Computed values

Calculations on the reaction Mo(CO)6 → MoC6O6(NH2)* (in which the surface's Si-N bond parts, with what it took from the surface in brackets) at a full inhibitor layer of butylamine (bound by BuNH2 → C4H11N*; 1.7 per nm²), less one molecule per cell, on amorphous Si3N4, surface groups: 4.3 NH2/nm² + 4.3 NH/nm² (cell footprint 1.16 nm², gas pressure set to 10 Pa) with transition-state theory on optB88-vdW//r²SCAN+rVV10 (remark: not checked against measurements; its edge-sharing tetrahedra may be unusually reactive; one patch of a glass that a learned potential made; the slab has a lower form; with estimated vibrations) yield a log10(net TOF / s⁻¹) at 150 °C, without competing reactions of -8.1, a log10(net TOF / s⁻¹) at 250 °C, without competing reactions of -6.9 and a log10(net TOF / s⁻¹) at 350 °C, without competing reactions of -6.5.
Calculations on the reaction C6H4N3* + H* → benzotriazole at a full inhibitor layer of benzotriazole (bound by benzotriazole + OH* → C6H4N3* + H2O; 3.6 per nm²) on amorphous Al2O3 with 7.2×10¹⁴ OH/cm² (1.11 nm² supercell) with transition-state theory on ωB97M-V//r²SCAN+rVV10 (remark: r2SCAN+rVV10 missed its lab check on layers' densities and losses; one patch of a glass that a learned potential made; other bonds change too; the loss may only thin the layer; the slab has a lower form) yield a log10(net TOF / s⁻¹) at 150 °C, without competing reactions of -2.2, a log10(net TOF / s⁻¹) at 250 °C, without competing reactions of 1.6, a log10(net TOF / s⁻¹) at 350 °C, without competing reactions of 4.2 and a log10(net TOF / s⁻¹) at 450 °C, without competing reactions of 6.0.
Calculations on the reaction Mo(NtBu)2(NMe2)2 → Mo(NtBu)(NMe2)2* + NtBu* (Mo(NtBu)2(NMe2)2 = bis(tert-butylimido)bis(dimethylamido)molybdenum) at a full inhibitor layer of butylphosphonic acid (bound by BuPO3H2 → PC4H10O3* + ½ H2; 5.9 per nm²) on pristine Mo(110) (cell footprint 1.54 nm², gas pressure set to 10 Pa) with transition-state theory on r²SCAN+rVV10 (remark: not checked against measurements; a structure isn't fully relaxed; a surface atom is drawn up, over an unknown barrier; from a constrained structure, not a true saddle; its electronic state is in doubt; the final products' energy is unknown; with estimated vibrations) yield a log10(net TOF / s⁻¹) at 150 °C, without competing reactions of -92.4, a log10(net TOF / s⁻¹) at 250 °C, without competing reactions of -76.0 and a log10(net TOF / s⁻¹) at 350 °C, without competing reactions of -64.8.
With transition-state theory on optB88-vdW//r²SCAN+rVV10, we obtain for the reaction C4H9S* + H2O → BuSH + OH* at a full inhibitor layer of butanethiol (bound by BuSH + OH* → C4H9S* + H2O; 5.6 per nm²) on Cu2O(100) with 5.6 bridging OH per nm² (a model of copper's native oxide) (1.43 nm² cell, gas at 10 Pa) (remark: r2SCAN+rVV10 missed its lab check on layers' densities and losses) a log10(net TOF / s⁻¹) at 150 °C, without competing reactions of -21.2, a log10(net TOF / s⁻¹) at 250 °C, without competing reactions of -16.9, a log10(net TOF / s⁻¹) at 350 °C, without competing reactions of -14.0 and a log10(net TOF / s⁻¹) at 450 °C, without competing reactions of -11.9.
Calculations on the reaction MoF6 → MoF6* (between the inhibitors) at a full inhibitor layer of aniline (bound by aniline → C6H6N* + ½ H2; 4.5 per nm²), less one molecule per cell, on bare (100) face of TiN (cell footprint 1.78 nm², gas pressure set to 10 Pa) with transition-state theory on r²SCAN+rVV10 (remark: not checked against measurements; from a constrained structure, not a true saddle; the adsorbed precursor is ionized, so this holds only at about one per cell; the top may be a constrained point on the way into the layer; with estimated vibrations) yield a log10(net TOF / s⁻¹) at 250 °C, without competing reactions of 4.2, a log10(net TOF / s⁻¹) at 400 °C, without competing reactions of 4.1 and a log10(net TOF / s⁻¹) at 550 °C, without competing reactions of 4.1.
With transition-state theory on rev-vdW-DF2//r²SCAN+rVV10, we obtain for the reaction BCl3 → BCl2* + Cl* on dehydrated surface of amorphous SiO2 bearing strained, exposed Si centers and 1.4 free OH groups per square nanometer (cell footprint 1.45 nm², gas pressure set to 10 Pa) (remark: this method missed its lab check on sticking probabilities; one patch of a glass that a learned potential made; the product can fall back, so it assumes a further step that takes 1 s; the slab has a lower form) a log10(net TOF / s⁻¹) at 150 °C, without competing reactions of 1.4, a log10(net TOF / s⁻¹) at 250 °C, without competing reactions of 1.2, a log10(net TOF / s⁻¹) at 350 °C, without competing reactions of 0.1 and a log10(net TOF / s⁻¹) at 450 °C, without competing reactions of -1.6.
With transition-state theory on rev-vdW-DF2//r²SCAN+rVV10, we obtain for the reaction Ru(chd)(CO)3 → Ru(chd)(CO)2* + CO* (Ru(chd)(CO)3 = tricarbonyl(1,3-cyclohexadiene)ruthenium) at a full inhibitor layer of bis(dimethylamino)dimethylsilane (bound by SiMe2(NMe2)2 → SiC6H17N2* + ½ H2; 1.9 per nm²) on pristine Ru(0001) (cell footprint 1.57 nm², gas pressure set to 10 Pa) (remark: not checked against measurements; from a constrained structure, not a true saddle; the inhibitors move aside, over an unknown barrier; the rate leaves out the wait in a deeper state, so may be far too fast; the top may be a constrained point on the way into the layer; with estimated vibrations) a log10(net TOF / s⁻¹) at 150 °C, without competing reactions of -10.7, a log10(net TOF / s⁻¹) at 250 °C, without competing reactions of -9.1 and a log10(net TOF / s⁻¹) at 350 °C, without competing reactions of -7.9.
Calculations on the reaction MoCl5 → MoCl4* + Cl* at a full inhibitor layer of trimethoxy(propyl)silane (bound by Si(nPr)(OMe)3 + H* → SiC5H13O2* + CH4O; 2.0 per nm²) on amorphous TiO2 with 4.1×10¹⁴ OH/cm² (cell footprint 1.46 nm², gas pressure set to 10 Pa) with transition-state theory on optB88-vdW//r²SCAN+rVV10 (remark: not checked against measurements; from a constrained structure, not a true saddle; one patch of a glass that a learned potential made; the product can fall back, so it assumes a further step that takes 1 s; the true top may be higher; with estimated vibrations) yield a log10(net TOF / s⁻¹) at 250 °C, without competing reactions of 0.2, a log10(net TOF / s⁻¹) at 400 °C, without competing reactions of -3.0 and a log10(net TOF / s⁻¹) at 550 °C, without competing reactions of -5.0.
Calculations on the reaction PhNMe2 → C8H10N* + H* (by C-H scission; PhNMe2 = N,N-dimethylaniline) on bare Cu(111) (0.88 nm² cell, gas at 10 Pa) with transition-state theory on r²SCAN+rVV10 (remark: this method missed its lab check on sticking probabilities; assumes that the H is carried off) yield a log10(net TOF / s⁻¹) at 150 °C, without competing reactions of 0.3, a log10(net TOF / s⁻¹) at 250 °C, without competing reactions of 1.5, a log10(net TOF / s⁻¹) at 350 °C, without competing reactions of 1.2 and a log10(net TOF / s⁻¹) at 450 °C, without competing reactions of 1.0.
With transition-state theory on ωB97M-V//r²SCAN+rVV10, we obtain for the reaction O-H* + HfCl4 → O-HfCl3* + HCl at a full inhibitor layer of 3-hexyne (bound by hexyne + H* → C6H11*; 2.5 per nm²) on amorphous HfO2 with 6.7×10¹⁴ OH/cm² (cell footprint 1.19 nm², gas pressure set to 10 Pa) (remark: not checked against measurements; includes a rearrangement of the surface; one patch of a glass that a learned potential made; with estimated vibrations) a log10(net TOF / s⁻¹) at 150 °C, without competing reactions of -3.2, a log10(net TOF / s⁻¹) at 250 °C, without competing reactions of -0.1 and a log10(net TOF / s⁻¹) at 350 °C, without competing reactions of 2.0.
Calculations on the reaction C6H6 → C6H5* + H* (by C-H scission) on pristine W(110) (cell footprint 1.13 nm², gas pressure set to 10 Pa) with transition-state theory on r²SCAN+rVV10 (remark: this method missed its lab check on sticking probabilities; assumes that the H is carried off) yield a log10(net TOF / s⁻¹) at 150 °C, without competing reactions of 4.0, a log10(net TOF / s⁻¹) at 250 °C, without competing reactions of 4.4, a log10(net TOF / s⁻¹) at 350 °C, without competing reactions of 4.4 and a log10(net TOF / s⁻¹) at 450 °C, without competing reactions of 4.3.
With transition-state theory on optB88-vdW//r²SCAN+rVV10, we obtain for the reaction C4H12NSi* + H2O → C4H13NOSi + H* at a full inhibitor layer of bis(dimethylamino)dimethylsilane (bound by SiMe2(NMe2)2 + H* → SiC4H12N* + C2H7N; 3.1 per nm²) on amorphous Ta2O5 with 4.7×10¹⁴ OH/cm² (cell footprint 1.27 nm², gas pressure set to 10 Pa) (remark: r2SCAN+rVV10 missed its lab check on layers' densities and losses; a higher saddle may lie on the way; one patch of a glass that a learned potential made; the loss may only thin the layer; the slab has a lower form; with estimated vibrations) a log10(net TOF / s⁻¹) at 150 °C, without competing reactions of -12.4, a log10(net TOF / s⁻¹) at 250 °C, without competing reactions of -10.0, a log10(net TOF / s⁻¹) at 350 °C, without competing reactions of -8.4 and a log10(net TOF / s⁻¹) at 450 °C, without competing reactions of -7.2.